Within r2SCAN, PbVO2(SeO3)F [No. 61] is found to have an energy of cohesion of 4.62 eV per atom. Within r2SCAN, LiTi2O4 spinel is found to have an energy of cohesion of 6.29 eV per atom.